Calculated properties

An In atom (neighbours O at 2.09, 2.14, 2.14, 2.18 and 2.24 Å; nearest metal In at 3.05 Å; 2.13 Å from the defect) at an O vacancy (charge +2; the missing O was bonded to 2 In and 1 Ga; nearest metals In at 2.1 Å, Ga at 2.5 Å, In at 2.6 Å, In at 3.2 Å and In at 3.3 Å) in amorphous InGaO_x (In/Ga = 1/1) was studied in r²SCAN (remark: such values missed their lab check, which had only other elements; a learned potential made the glass; includes a lasting rearrangement of the glass), where its indium-115 quadrupolar coupling C_Q equals 242 MHz and its electric field gradient asymmetry parameter equals 0.20.
An In atom (bonded to 6 O; to 5 O without the defect; 2.91 Å from the defect) at interstitial H (charge -1; as a hydroxyl; nearest metals Zn at 2.1 Å, Ga at 2.4 Å, In at 2.5 Å, Zn at 2.6 Å and Zn at 2.7 Å) in amorphous-phase InGaZnO₄ was studied in HSE06 on r²SCAN geometries (remark: such values missed their lab check, which had only other elements; a learned potential made the glass; metals trap two of the electrons, and in HSE06 such forms are almost never as stable as charge +1; includes a lasting rearrangement of the glass), where its indium-115 quadrupolar coupling C_Q equals 203 MHz.
An In atom (bonded to 6 O at 2.02 to 2.47 Å) in amorphous mixed oxide of indium, gallium and zinc in the atomic proportions 3:1:1 (melt-quench model no. 1, without defects) was studied in HSE06 on r²SCAN geometries (remark: such values missed their lab check, which had only other elements; a learned potential made the glass), where its indium-115 quadrupolar coupling C_Q equals -432 MHz.
Within HSE06 on r²SCAN geometries, an In atom (bonded to 6 O; 3.99 Å from the defect) at interstitial H (charge -1; as H on metal; nearest metals In at 1.8 Å, Zn at 2.3 Å, In at 2.8 Å, Zn at 3.0 Å and Zn at 3.1 Å) in amorphous In-Ga-Zn oxide (In:Ga:Zn = 4:2:3) (remark: such values missed their lab check, which had only other elements; a learned potential made the glass; usually not the lowest form at this charge) is found to have an indium-115 quadrupolar coupling C_Q of -135 MHz.
Within LAK on r²SCAN geometries, an In atom (neighbours O at 2.10, 2.11, 2.20 and 2.22 Å; H at 1.80 Å; nearest metal In at 3.28 Å; 1.8 Å from the defect) at an O vacancy holding one H (charge +1; as H on metal; the missing O was bonded to 3 In and 1 Zn; nearest metals In at 1.9 Å, In at 2.5 Å, Zn at 2.6 Å, In at 2.7 Å and In at 3.3 Å) in amorphous In-Ga-Zn oxide (In:Ga:Zn = 2:1:1) (remark: such values missed their lab check, which had only other elements; a learned potential made the glass; includes a lasting rearrangement of the glass) is found to have an indium-115 quadrupolar coupling C_Q of -240 MHz and an electric field gradient asymmetry parameter of 0.31.
An In atom (neighbours O at 2.11, 2.14, 2.14, 2.16 and 2.43 Å; H at 1.89 Å; nearest metal In at 3.23 Å; 1.89 Å from the defect) at interstitial H (charge -1; as H on metal; nearest metals In at 1.9 Å, In at 1.9 Å, In at 2.6 Å, In at 2.6 Å and In at 3.8 Å) in amorphous In2O3 was studied in r²SCAN (remark: such values missed their lab check, which had only other elements; a learned potential made the glass; usually not the lowest form at this charge), where its indium-115 quadrupolar coupling C_Q equals 201 MHz and its electric field gradient asymmetry parameter equals 0.49.
An In atom (bonded to 5 O and 1 H; to 6 O without the defect; 2.00 Å from the defect) at interstitial H (charge -1; as H on metal; nearest metals In at 1.9 Å, In at 2.0 Å, Ga at 2.6 Å, Ga at 3.1 Å and In at 3.1 Å) in amorphous mixed oxide of indium, gallium and zinc in the atomic proportions 2:2:1 was studied in r²SCAN (remark: such values missed their lab check, which had only other elements; a learned potential made the glass; usually not the lowest form at this charge), where its indium-115 quadrupolar coupling C_Q equals -197 MHz and its electric field gradient asymmetry parameter equals 0.19.
An In atom (neighbours O at 2.04, 2.13, 2.13, 2.16 and 2.20 Å; nearest metal Ga at 3.20 Å; 3.71 Å from the defect) at interstitial H (charge +1; as a hydroxyl; nearest metals In at 2.6 Å, In at 2.7 Å, In at 2.8 Å, Ga at 2.9 Å and In at 3.5 Å) in amorphous InGaO_x (In/Ga = 3/1) was studied in HSE06 on r²SCAN geometries (remark: such values missed their lab check, which had only other elements; a learned potential made the glass), where its indium-115 quadrupolar coupling C_Q equals 60 MHz and its electric field gradient asymmetry parameter equals 0.64.
Within HSE06 on r²SCAN geometries, an In atom (bonded to 4 O and 1 H; to 5 O without the defect; 1.82 Å from the defect) at interstitial H (charge -1; as H on metal; nearest metals Zn at 1.6 Å, In at 1.8 Å, In at 3.0 Å, Ga at 3.2 Å and In at 3.2 Å) in amorphous mixed oxide of indium, gallium and zinc in the atomic proportions 4:1:1 (remark: such values missed their lab check, which had only other elements; a learned potential made the glass; usually not the lowest form at this charge) is found to have an indium-115 quadrupolar coupling C_Q of -367 MHz.
Within r²SCAN, an In atom (bonded to 6 O; to 5 O without the defect; 2.69 Å from the defect) at interstitial H (charge +1; as a hydroxyl; nearest metals Zn at 2.3 Å, In at 2.6 Å, In at 2.7 Å, In at 2.8 Å and In at 2.9 Å) in amorphous In-Ga-Zn oxide (In:Ga:Zn = 5:1:3) (remark: such values missed their lab check, which had only other elements; a learned potential made the glass; the sign means little, as η is near 1) is found to have an indium-115 quadrupolar coupling C_Q of 222 MHz and an electric field gradient asymmetry parameter of 1.
An In atom (bonded to 5 O at 2.09 to 2.26 Å) in amorphous mixed oxide of indium, gallium and zinc in the atomic proportions 3:1:2 (melt-quench model no. 6, without defects) was studied in r²SCAN (remark: such values missed their lab check, which had only other elements; a learned potential made the glass), where its indium-115 quadrupolar coupling C_Q equals -233 MHz and its electric field gradient asymmetry parameter equals 0.54.